First-principles data

When a (101̄0) slab of LaZrPd₂Sb₂ (P3̄m1, No. 164) (7.9 Å film) is calculated with DFT-PBEsol, the work function Φ is 4.41 eV.